Simulation summary

Within HSE06 ΔSCF on r2SCAN+rVV10 geometries, a C atom (in a molecule with no bond to the surface; bonded to 3 H and O; C-O 1.41 Å) of intact adsorbed Hf(OMe)4 on TMS-functionalized α-cristobalite SiO2(101) with 2.4 O-TMS and 2.4 OH per nm² (coverage 0.61 × 10¹⁴ cm⁻²) (remark: its lab check passed, but had no case like this; one of several forms of this termination) is found to have a C 1s binding energy (referenced to the vacuum level of the adsorbate-free surface, calibrated to one measured line) of 290.61 eV.
the vapor-phase conversion of VOCl3 and CH3 into VOCl2 and CH3Cl by an abstraction mechanism was studied in ωB97M-V//ωB97X-D3(BJ) (remark: this method missed its lab check on transition metals' reaction enthalpies), where its H(products) − H(reactants) at 298 K equals -66.9 kJ mol⁻¹, its reaction Gibbs free energy (T = 100 °C, p = 1 bar) equals -75.4 kJ mol⁻¹, its reaction Gibbs free energy (T = 200 °C, p = 1 bar) equals -76.9 kJ mol⁻¹, its reaction Gibbs free energy (T = 300 °C, p = 1 bar) equals -78.0 kJ mol⁻¹ and its reaction Gibbs free energy (T = 400 °C, p = 1 bar) equals -78.8 kJ mol⁻¹.